DFT results

Task: estimate the DFT-PBE result for HP3-SiS₂.
Answer: D_calc 2.197 g/cc, mean nearest-neighbour (NN) spacing 2.158 angstrom and average distance from Si to its 4 nearest neighbors 2.158 angstrom
Experiment gives SiS2 (Ibam) a density of 2020 kg/m³, or 2.02 g/cm³ (298 K).

Q: What does DFT-PBE give for a (110) film of KNaH2 (about 10 Å thick ({100} on the underlying cubic axes), with Tl for the outermost K)?
A: The VBM depth below vacuum is 3.59 eV.

Task: estimate the DFT (LDA) result for Cl incorporated on the S sublattice (site 2 of 3) in ordered SnS₁.₇₅Se₀.₂₅ [R3m, no. 160] (1 of 14 replaced).
Answer: cell parameter a 7.353 angstrom, c lattice constant 17.62 angstrom, average nearest-neighbor distance at the 3-coordinate dopant site 2.739 angstrom and relative change in volume per atom 0.206 %

Task: estimate the DFT-HSE06 result for the (11-20) surface of alpha-MnTe [P63/mmc] (8.4 Å film) (remark: not the ground state).
Answer: net spin moment 2.50 μB/atom

Q: What does revPBE+D3(BJ) give for a nanosheet of ordered BiBr₁.₅I₁.₅ (remark: doubtful)?
A: The electron affinity (EA) is 4.03 eV.

Q: What does PBE+D3(BJ) give for Bi₂TeSe₂ [C2/m, no. 12]?
A: The mean interlayer spacing ⟨d⟩ is 9.738 angstrom.

Q: What does DFT-PBEsol give for a neutral vacancy on the In sublattice (site 1 of 2) in In₂GaAlN₄ (indium gallium aluminum nitride) [I4̄, no. 82] (32-atom cell, chemical potentials of the pure elements)?
A: The E_form is 5.61 eV.

Q: What does PET-OMat-S (machine-learned potential) give for GeSi₂C₂Sn [P3m1, no. 156]?
A: The compression modulus is 109 GPa.